First-principles data

Formula; Symmetry; Case; Functional; Remark; Result
TiBi₂ intermetallic; I4/mcm; -; HSE06 hybrid DFT; -; calculated bandgap 0.00 eV
MgCd₂Hg₂Se₅ (magnesium cadmium mercury selenide); I-4m2; -; MACE-MPA-0 (machine-learned potential); -; V/N 30.0 Å³ per atom
MoWPd₂Pt₂ intermetallic; Pmm2; -; DFT (PBEsol); -; V/N 14.7 Å³ per atom
Cd8S7Se; Pmm2; neutral Cd vacancy (site 1 of 6), 32-atom cell, from the pure elements; optB88-vdW; doubtful: it includes the strain energy of another functional's geometry; formation enthalpy 3.61 eV
Pd₄Au₅ intermetallic; I4/mmm; (100) slab, 4.3 Å thick film; HSE06 hybrid DFT; doubtful; average DOS within approximately ±0.2 eV of the Fermi level 0.331 states/eV per atom
Co₇Cu intermetallic; Imm2; (100) slab, 4.9 Å thick film; r2SCAN meta-GGA; -; magnetic moment 1.65 Bohr magnetons per atom
KCuCl₂ (potassium copper chloride); -; (11-20) slab, ≈10-Å-thick layer with the outermost K substituted by Cs, indices in the ordered crystal's lattice basis; HISS; -; calculated bandgap 5.33 eV
Mg₃SnSe₄ (magnesium tin selenide); I-42m; -; HSE06 hybrid DFT; -; calculated bandgap 1.64 eV
ZrPt7Ge2; I4/mmm; (100) surface, 8.0 Å film; HSE06 hybrid DFT; -; average DOS within approximately ±0.2 eV of the Fermi level 0.288 states/eV per atom
MgSc5Ir4; P4/mmm; (110) surface, 6.6 Å film; r2SCAN meta-GGA; -; surface energy 1.69 J m⁻²
zinc-blende indium(III) phosphide; -; Na_{In}, substituted fraction x = 1/16; DFT (PBEsol); -; energy of substitution 2.28 eV
Nb3S4; P63/m; -; HSE06 hybrid DFT; -; average DOS within approximately ±0.4 eV of the Fermi level 0.311 states/eV per atom
Al₆Ge₅ (aluminum germanide); R-3c; Zn_{Al}, substituted fraction x = 1/24; r2SCAN meta-GGA; -; energy of substitution 0.41 eV
Rb₂KAu₃Bi₂ intermetallic; R-3m; neutral V_{Au}, simulation box of 32 atoms; DFT (PBEsol); -; calculated E_LUMO − E_HOMO 0.000 eV
iridium trioxide(11-20) slab; R-3c; 7.2 Å thick film; HSE06 hybrid DFT; doubtful: it includes the strain energy of another functional's geometry; surface energy 0.66 J m⁻²
Sr₂Mg₄Sn₃Bi intermetallic; P-4m2; neutral V_{Sn} (5-fold site), simulation box of 30 atoms; DFT (PBEsol); doubtful; average DOS within approximately ±0.4 eV of the Fermi level 0.314 states/eV per atom
AgInSn; F-43m; -; DFT (PBEsol); -; V/N 24.1 Å³ per atom
Ru₃Rh intermetallic; Imm2; (100) slab, 8.1 Å thick film; DFT (PBEsol); -; average DOS within approximately ±0.2 eV of the Fermi level 1.525 states/eV per atom
Sn₂AsTe; R-3m; -; r2SCAN meta-GGA; -; "average DOS within approximately ±0.2 eV of the Fermi level 0.541 states/eV per atom; ⟨vF⟩ 7.163 10⁵ m/s"
CsCuBr3; I4/mmm; (100) surface, 14.6 Å film; DFT-LDA; -; E_vac − E_CBM 5.93 eV
K4BaU3O12; Im-3m; Pu substituting for U, 1 in 6; DFT (PBEsol); doubtful; highest spin moment of any atom 1.786 μ_B
HfAg₃S₄ (hafnium silver sulfide); P-43m; neutral V_{S}, 32-atom supercell, referenced to the pure elements; HSE06 hybrid DFT; doubtful: it includes the strain energy of another functional's geometry; formation enthalpy 0.71 eV
Al2GeO5; Cmcm; (001) surface, 9.4 Å film; WC; doubtful: it includes the strain energy of another functional's geometry; surface energy 1.71 J m⁻²
ZrTi2InB; P2/m; Nb substituting for Zr, 1 in 6; r2SCAN meta-GGA; -; average DOS within approximately ±0.4 eV of the Fermi level 0.644 states/eV per atom
RbNa₄I₅ (rubidium sodium iodide); C2/m; -; HISS+SOC; -; calculated bandgap 4.59 eV
DyRh₂Si₂ (dysprosium rhodium silicide); I4/mmm; -; PBEsol+DMFT; -; "maximum long-time d-shell magnetic moment in the paramagnetic phase 0.024 μ_B; largest instantaneous d-shell moment m_inst 1.179 μ_B; m*/m_band 1.042"
HfSeHBr; R3m; 2D slab, 2L; HSE06+D3(BJ); -; calculated bandgap 1.67 eV
Cd₃Zn₂Se₃Te₂; Cm; -; HSE06 hybrid DFT; -; V/N 28.9 Å³ per atom
Y₅Pd₄In intermetallic; P4/mmm; -; PET-OMAD-S (machine-learned potential); -; heat of formation -0.81 eV atom⁻¹
CaYS₂ (calcium yttrium sulfide); C2/m; -; HSE06 hybrid DFT; -; V/N 21.7 Å³ per atom
EuFe₂P₂ (europium iron phosphide); I4/mmm; neutral V_{Fe}, 25-atom supercell, referenced to the pure elements; DFT (PBEsol); -; formation enthalpy 1.65 eV
silicon dioxide; Cmc2₁; neutral Oᵢ, O-rich limit, 24-atom supercell; r2SCAN meta-GGA; -; formation enthalpy 2.05 eV